First-principles data

| formula | space group | case | theory | remark | result | measured |
|---|---|---|---|---|---|---|
| TiSn3O8 | I-42m, #121 | - | HSE06 | - | computed bandgap 3.41 eV | - |
| V4Zn5 | I4/mmm | - | LDA | - | average DOS within approximately ±0.2 eV of the Fermi level 0.656 states/eV per atom | - |
| hexagonal Y2O3 | P-3m1, #164 | - | HSEsol | - | computed bandgap 5.72 eV | Y2O3 (cubic, Ia-3): band gap 5.6 eV |
| Cu4In3Sn | Pmm2 | +2% uniaxial strain along [100] | PET-OMat-S (machine-learned potential) | - | E(ε) − E(0) 1.278 meV atom⁻¹; σ (uniaxial, tension positive) 1.008 GPa | - |
| FeGaO2Cl2 | - | two-dimensional crystal | PBE+U | doubtful | electron affinity (EA) 5.02 eV | - |
| SrZnAl2As | P3m1, #156 | - | BLYP | - | computed bandgap 0.00 eV | - |
| Mn3FeGe4 | R3, #146 | 6 GPa | PBEsol | - | average DOS within approximately ±0.2 eV of the Fermi level 0.571 states/eV per atom; spin polarisation near the Fermi level -46.44 %; largest atomic spin magnetic moment 2.028 μB | - |
| WS3 | Pm-3m | at 4 GPa | PBEsol | - | volume per atom 24.1 Å^3/atom | - |
| ordered NiGe0.25Si0.75 | R3, #146 | - | PBEsol | - | volume per atom 11.5 Å^3/atom | - |
| K2MnNiF7 | Imma, #74 | - | r2SCAN | - | largest atomic spin magnetic moment 3.730 μB | - |
| AsGa2N3 | Imm2, #44 | - | rVV10 | doubtful: the gap is so narrow that the bands may be inverted | conduction-band effective mass 0.50 m₀ | - |
| Mn7CoCr4O16 | C222, #21 | - | PBE+U | - | ΔH_f -2.13 eV per atom | - |
| Fe3ZnC | Pm-3m, #221 | - | PET-OMat-S (machine-learned potential) | - | longitudinal sound velocity v_l (polycrystalline) 6.126 km s⁻¹; aggregate shear-wave velocity V_S 3.353 km s⁻¹; θ_D^el 506.1 K | - |
| GeSi5 | Pmma | - | GW (G₀W₀@PBE) | - | computed minimum direct band gap 1.160 eV | - |
| SrPbTi2O6 | Pmm2, #25 | - | r2SCAN | - | cell parameter a 3.895 Å; unit-cell edge length b 7.807 Å; lattice constant c 4.067 Å; density ρ 6.532 g/cm^3; average distance from each atom to its closest neighbor 2.018 Å; shortest O–neighbor distance in the first coordination shell 1.796 Å | - |
| LaLuIn2O6 | I-42m, #121 | - | SevenNet-l3i5 (machine-learned potential) | - | volume per atom 13.7 Å^3/atom | - |